Simulation summary

## Na7AgTe4 (space group P4_2/nmc)
r2SCAN+rVV10 results
bulk modulus B: 24 GPa

## Mg15SnTe16 (space group I-43m)
r2SCAN results
bulk modulus B: 36 GPa